Calculated properties

Q: What does HSE06 give for a La–Sc defect pair (La_{Hf}–Sc_{Hf}) in ordered Hf0.5Zr0.5O2 (space group Pc) (polar orthorhombic phase, Hf and Zr in alternate (001) planes, charge -1, spin 1/2, about C1 symmetry, nucleus: La with 8 O at 2.30 to 2.94 Å, part of the defect, 2.31 Å from the atom with the most spin) (remark: this charge is never the stable one)?
A: The net spin within the atom's Voronoi cell is 0.031 electrons, the spin-up minus spin-down s occupation in the atom's PAW sphere is 0.004 electrons, the atomic p spin population ρp (PAW sphere) is 0.018 electrons, the d-projected spin magnetization within the atom's PAW sphere is 0.007 electrons and the atomic f spin population ρf (PAW sphere) is 0.005 electrons.

Q: What does PBEsol on HSE06 geometries give for a Sc–H defect pair (Sc_{Hf}–H_{i}) in monoclinic hafnium oxide (charge +1, spin 1/2, about C1 symmetry, nucleus: Hf with 7 O at 2.05 to 2.21 Å, 2.19 Å from the atom with the most spin)?
A: The net spin within the atom's Voronoi cell is -0.009 electrons.

Q: What does HSE06 give for a Fe–Si defect pair (Fe_{Ga}–Si_{Ga}) in β-gallium oxide (space group C2/m) (charge +1, spin 5/2, on the Ga site with 4 O at a mean 1.84 Å and the Ga site with 6 O at a mean 2.00 Å, about Cs symmetry, nucleus: Si with 4 O at 1.65 Å, part of the defect, 3.29 Å from the atom with the most spin)?
A: The net spin within the atom's Voronoi cell is 0.004 electrons, the atomic p spin population ρp (PAW sphere) is 0.001 electrons and the d-projected spin magnetization within the atom's PAW sphere is 0.001 electrons.

Q: What does DD-PBE0 on HSE06 geometries give for a Zr–vacancy defect pair (Zr_{Al}–v_{Al}) in 2H-aluminum nitride (charge -1, spin 1/2, about C1 symmetry, nucleus: Zr with 5 N at 1.93 to 2.52 Å, part of the defect, 4.27 Å from the atom with the most spin)?
A: The net spin within the atom's Voronoi cell is 0.001 electrons.

Q: What does r2SCAN on HSE06 geometries give for a Nb–F defect pair (Nb_{Zr}–F_{i}) in monoclinic zirconia (space group P21/c) (charge -2, spin 1, about C1 symmetry, nucleus: F with 3 Zr at 2.20 to 2.40 Å and 5 O at 2.30 to 2.53 Å, part of the defect, 3.28 Å from the atom with the most spin)?
A: The net spin within the atom's Voronoi cell is 0.007 electrons.

Task: estimate the HSE06 result for Ir replacing Ti in rutile (titanium dioxide) (charge +3, spin 1, about D2h symmetry, nucleus: Ti with 6 O at 1.91 to 2.09 Å, 3.65 Å from the atom with the most spin, mean of 4 alike) (remark: the ground state is unsure).
Answer: net spin within the atom's Voronoi cell -0.002 electrons and d-projected spin magnetization within the atom's PAW sphere -0.003 electrons

Q: What does HSE06 give for Au replacing Si in 4H-silicon carbide (4H polytype, charge -1, spin 1, on the hexagonal site of Si, about Cs symmetry, nucleus: Au with 4 C at 2.13 to 2.14 Å, part of the defect and with the most spin) (remark: the ground state is unsure)?
A: The net spin within the atom's Voronoi cell is 0.451 electrons, the spin-up minus spin-down s occupation in the atom's PAW sphere is -0.011 electrons, the atomic p spin population ρp (PAW sphere) is 0.156 electrons and the d-projected spin magnetization within the atom's PAW sphere is 0.264 electrons.

Task: estimate the r2SCAN on HSE06 geometries result for N on P's site next to interstitial H in zinc-blende InP (space group F-43m) (charge 0, spin 1/2, about C3v symmetry, nucleus: P with 4 In at 2.55 Å, 2.55 Å from the atom with the most spin, mean of 3 alike).
Answer: net spin within the atom's Voronoi cell 0.064 electrons

Task: estimate the HSE06 result for a B–Fe defect pair (B_{Ga}–Fe_{Ga}) in hexagonal gallium nitride (charge 0, spin 5/2, about C1 symmetry, nucleus: Fe with 4 N at 1.95 to 2.02 Å, part of the defect and with the most spin).
Answer: net spin within the atom's Voronoi cell 4.138 electrons, spin-up minus spin-down s occupation in the atom's PAW sphere 0.017 electrons, atomic p spin population ρp (PAW sphere) 0.090 electrons and d-projected spin magnetization within the atom's PAW sphere 3.935 electrons

Task: estimate the PBEsol on HSE06 geometries result for an In–Ni defect pair (In_{Si}–Ni_{i}) in diamond cubic silicon (charge 0, spin 1/2, about Cs symmetry, nucleus: Si with 4 Si at 2.34 to 2.36 Å, 4.51 Å from the atom with the most spin, mean of 2 alike).
Answer: net spin within the atom's Voronoi cell 0.022 electrons

Q: What does HSE06 give for a Zr–Zr defect pair (Zr_{Al}–Zr_{Al}) in α-alumina (charge +1, spin 1/2, about D3 symmetry, nucleus: Zr with 6 O at 2.02 to 2.16 Å, part of the defect and with the most spin, mean of 2 alike)?
A: The net spin within the atom's Voronoi cell is 0.350 electrons, the spin-up minus spin-down s occupation in the atom's PAW sphere is 0.029 electrons, the atomic p spin population ρp (PAW sphere) is -0.002 electrons, the d-projected spin magnetization within the atom's PAW sphere is 0.267 electrons and the atomic f spin population ρf (PAW sphere) is 0.002 electrons.

Task: estimate the DD-PBE0 on HSE06 geometries result for a Hf–vacancy defect pair (Hf_{La}–v_{La}) in hexagonal lanthanum oxide (space group P-3m1) (charge -3, spin 1/2, about C1 symmetry, nucleus: La with 7 O at 2.32 to 2.76 Å, 3.86 Å from the atom with the most spin) (remark: not fully relaxed; probably depends on the cell's size).
Answer: net spin within the atom's Voronoi cell 0.005 electrons

Q: What does r2SCAN on HSE06 geometries give for a Cd–vacancy defect pair (Cd_{Ga}–v_{P}) in zinc blende gallium phosphide (space group F-43m) (charge +1, spin 1/2, about Cs symmetry, nucleus: P with 4 Ga at 2.36 Å, 5.79 Å from the atom with the most spin, mean of 2 alike) (remark: this charge is never the stable one)?
A: The net spin within the atom's Voronoi cell is 0.005 electrons.

Task: estimate the DD-PBE0 on HSE06 geometries result for a La–Ti defect pair (La_{Hf}–Ti_{Hf}) in hafnon (hafnium silicate) (charge +1, spin 1, about C1 symmetry, nucleus: Si with 4 O at 1.60 to 1.64 Å, 1.64 Å from the atom with the most spin).
Answer: net spin within the atom's Voronoi cell -0.008 electrons

Task: estimate the DD-PBE0 on HSE06 geometries result for Mn replacing Sn in rutile tin dioxide (charge +1, spin 2, about C2v symmetry, nucleus: Mn with 6 O at 1.85 to 2.05 Å, part of the defect and with the most spin).
Answer: net spin within the atom's Voronoi cell 2.953 electrons

Q: What does HSE06 give for Cu replacing B in cubic boron nitride (BN) (space group F-43m) (charge +1, spin 3/2, about Td symmetry, nucleus: Cu with 4 N at 1.80 Å, part of the defect and with the most spin)?
A: The net spin within the atom's Voronoi cell is 0.843 electrons, the spin-up minus spin-down s occupation in the atom's PAW sphere is -0.018 electrons, the atomic p spin population ρp (PAW sphere) is 0.121 electrons and the d-projected spin magnetization within the atom's PAW sphere is 0.687 electrons.

Task: estimate the HSE06 result for a Sn–vacancy defect pair (Sn_{Ga}–v_{Ga}) in zinc blende gallium arsenide (charge 0, spin 1, about Cs symmetry, nucleus: As with 3 Ga at 2.44 to 2.46 Å, 3.71 Å from the atom with the most spin, mean of 2 alike) (remark: probably depends on the cell's size).
Answer: net spin within the atom's Voronoi cell 0.337 electrons, spin-up minus spin-down s occupation in the atom's PAW sphere 0.020 electrons and atomic p spin population ρp (PAW sphere) 0.172 electrons

Task: estimate the r2SCAN on HSE06 geometries result for a Hf–Si defect pair (Hf_{Si}–Si_{N}) in beta-silicon nitride (charge 0, spin 1/2, on the N site with 3 Si at a mean 1.74 Å, about C1 symmetry, nucleus: Si with 1 N at 2.03 Å and 2 Si at 2.34 to 2.35 Å, part of the defect and with the most spin).
Answer: net spin within the atom's Voronoi cell 0.414 electrons

Task: estimate the r2SCAN on HSE06 geometries result for a F–N defect pair (F_{O}–N_{O}) in cubic yttrium oxide (charge -1, spin 1/2, about C1 symmetry, nucleus: Y with 5 O at 2.23 to 2.36 Å and 1 F at 2.32 Å, with the most spin) (remark: this charge is never the stable one).
Answer: net spin within the atom's Voronoi cell 0.142 electrons

Q: What does HSE06 give for a F–vacancy defect pair (F_{O}–v_{Ge}) in quartz-type germanium dioxide (charge 0, spin 1/2, about C1 symmetry, nucleus: F with 1 Ge at 1.71 Å, part of the defect, 2.91 Å from the atom with the most spin)?
A: The net spin within the atom's Voronoi cell is 0.000 electrons.

Task: estimate the r2SCAN on HSE06 geometries result for P on Si's site next to interstitial H in ZrSiO4 (space group I41/amd) (charge -1, spin 1/2, about C1 symmetry, nucleus: O with 1 Si at 1.61 Å and 2 Zr at 2.19 to 2.20 Å, 2.2 Å from the atom with the most spin) (remark: this charge is never the stable one).
Answer: net spin within the atom's Voronoi cell 0.033 electrons